Calculated properties

triclinic K6 P3 Tl1 (P1)
functional: r²SCAN+rVV10
mean atomic volume: 32.1 Å^3/atom